{"compound": "low-cristobalite SiO₂(101) carrying 4.9 surface-bound Cl per nm²", "system": "reaction Cl* + HfCp(NMe2)3 → NMe2* + Hf(C5H5)Cl(NMe2)2 (HfCp(NMe2)3 = (cyclopentadienyl)tris(dimethylamido)hafnium), A = 1.63 nm² per cell", "method": "HSE06-D3(BJ)//r²SCAN+rVV10", "remark": "not checked against measurements", "reaction energy before product desorption, relative to the separated reactants [eV]": -1.62, "reaction energy from the separated reactants to the separated products [eV]": -1.10, "desorption energy of the gaseous by-product [eV]": 0.52}
{"compound": "bare TiN(100) surface", "system": "H2 adsorbed on a full inhibitor layer of trichloro(propyl)silane (bound by Si(nPr)Cl3 → SiC3H7Cl2* + Cl*; 1.7 per nm²), 1.78 nm² slab cell, gas phase at 10 Pa", "method": "transition-state theory on r²SCAN+rVV10", "remark": "this method missed its lab check on layers' densities and losses", "base-10 logarithm of the equilibrium fractional coverage of the intact adsorbate at 250 °C, without reactions": -7.4}
{"compound": "aminated monoclinic HfO2(001), with 3.8 bridging NH2 and 3.8 bridging OH per nm²", "system": "reaction [C6H5N]H* + HfCl4 → [C6H5N]HfCl3* + HCl at a full inhibitor layer of aniline (bound by aniline + NH2* → C6H6N* + NH3; 3.8 per nm²), less one molecule per cell,, 1.06 nm² cell, gas at 10 Pa", "method": "transition-state theory on HSE06-D3(BJ)//r²SCAN+rVV10", "remark": "not checked against measurements; from a constrained structure, not a true saddle; the slab has a lower form; the true top may be higher; with estimated vibrations", "log10 of the first-order rate constant for reaction of the adsorbed species, in s⁻¹, at 250 °C": -1.3}
{"compound": "bare Ru(0001)", "system": "reaction [C8H17O3P]H* + RuO4 → [C8H17O3P]ORuO2(OH)* at a full inhibitor layer of octylphosphonic acid (bound by OctPO3H2 → PC8H18O3* + ½ H2; 5.7 per nm²), 1.57 nm² cell", "method": "r²SCAN+rVV10", "QTAIM charge of the reacting C atom at the transition state [e]": -0.06, "QTAIM charge of the reacting H atom at the transition state [e]": 0.45}
{"compound": "Cu (111), bare", "system": "reaction [C6H6N]* + Cu(hfac)2 → hfac* + [C6H6N]Cu(hfac) (Cu(hfac)2 = bis(hexafluoroacetylacetonato)copper) at a full inhibitor layer of aniline (bound by aniline → C6H6N* + ½ H2; 5.4 per nm²), less one molecule per cell,, 1.48 nm² slab cell, gas phase at 10 Pa", "method": "transition-state theory on optB88-vdW//r²SCAN+rVV10", "remark": "not checked against measurements; a surface atom is drawn up, over an unknown barrier; no saddle was found; the products lie above the transition state; with estimated vibrations", "log10 of the reactive sticking coefficient at 250 °C": -18.1}
{"compound": "W (110), bare", "system": "reaction MoOF4 → MoF4* + O* at a full inhibitor layer of butanethiol (bound by BuSH → C4H9S* + ½ H2; 6.1 per nm²), less one molecule per cell,, 1.48 nm² slab cell, gas phase at 10 Pa", "method": "transition-state theory on rev-vdW-DF2//r²SCAN+rVV10", "remark": "not checked against measurements; from a constrained structure, not a true saddle; the adsorbed precursor is ionized, so this holds only at about one per cell; the rate leaves out the wait in a deeper state, so may be far too fast; the reference layer relaxed to a lower form; the top may be a constrained point on the way into the layer; with estimated vibrations", "activation energy for reaction out of the adsorbed state from the Arrhenius equation at 400 °C [eV]": 0.30, "log10 of the first-order rate constant for reaction of the adsorbed species, in s⁻¹, at 400 °C": 9.9}